step in which adsorbed TaCl₅ and adsorbed AlCl₂ react to give adsorbed TaCl₄ and adsorbed AlCl₃ on Al-terminated Al₃Ta(110) by rev-vdW-DF2 => Ta–Cl distance in the transition state, breaking bond 3.16 angstrom, TS Cl···Al distance (bond formation) 2.36 angstrom, absolute value of the transition-state imaginary frequency, frozen slab 36 1/cm, transition-state net Bader charge of the adsorbate -2.24 e, ZPE correction to the forward barrier 0.00 eV
elementary step Ta(NH)Cl₄* → Ta(NH)Cl₃* + Cl* on the N-terminated (101̄1) surface of ε-phase TaN by rev-vdW-DF2 (remark: the path may not begin at the reactant's pose) => Ta–Cl distance in the transition state, breaking bond 3.10 angstrom, absolute value of the transition-state imaginary frequency, frozen slab 44 1/cm, transition-state net Bader charge of the adsorbate -1.40 e, ZPE correction to the forward barrier -0.01 eV
step in which adsorbed Ta(CH₃)₃Cl₂ and adsorbed SiI₃ react to give adsorbed Ta(CH₃)₃Cl and adsorbed SiClI₃ on Si-terminated TaSi₂(101̄2) by rev-vdW-DF2 => Ta–Cl distance in the transition state, breaking bond 3.34 angstrom, TS Cl···Si distance (bond formation) 2.23 angstrom, absolute value of the transition-state imaginary frequency, frozen slab 100 1/cm, transition-state net Bader charge of the adsorbate -0.93 e, ZPE correction to the forward barrier -0.02 eV